Formula	Symmetry	System	Functional	Result
monoclinic Br2Cl3Tl5	No. 12	-	HSE06	minimum interatomic distance 3.070 Å
(010)-oriented monoclinic Bi3Se2TeY6 surface	No. 12	6.4 Å film	r2SCAN	electron work function 3.23 eV